[r²SCAN] amorphous indium-zinc oxide (1:3 In:Zn), O atom (bonded to 1 In and 3 Zn; 3.69 Å from the defect) at interstitial H (charge -1; as a hydroxyl; nearest metals Zn at 2.2 Å, Zn at 2.4 Å, Zn at 2.5 Å, Zn at 2.5 Å and Zn at 2.6 Å) (remark: not checked against measurements; a learned potential made the glass; it may ionize in a larger cell; metals trap two of the electrons, and in HSE06 such forms are almost never as stable as charge +1; without the cell's charged background, about 0.2 eV higher per unit of positive charge; with the core hole its sign may differ): initial-state O 1s core-level binding energy shift relative to the O average in the defect-free film = 0.49 eV, initial-state O 1s core-level shift (CLS) from the same atom's binding energy in the pristine structure = -0.01 eV